At the hybrid DFT (HSE06) level, NaLaZr2O6 [R3] (-0.75% [1-100] uniaxial strain) shows a cell volume per atom of 13.5 Å³ per atom.